Compound & Case & Functional & Remark & Initial-state ΔBE(Zn 1s) vs. the Zn mean in the defect-free film [eV] & Initial-state ΔBE(Zn 1s) vs. the same atom without the defect [eV] \\
\hline
amorphous phase of InGaZnO4 (270 K/ps quench) & Zn atom (bonded to 4 O; 2.46 Å from the defect) at interstitial H (charge -1; as H on metal; nearest metals Ga at 1.6 Å, Zn at 2.3 Å, Zn at 2.5 Å, In at 3.1 Å and Ga at 3.1 Å) & r2SCAN meta-GGA & not checked against measurements; a learned potential made the glass; usually not the lowest form at this charge; without the cell's charged background, about 0.2 eV higher per unit of positive charge; with the core hole its sign may differ & 0.09 & 0.08 \\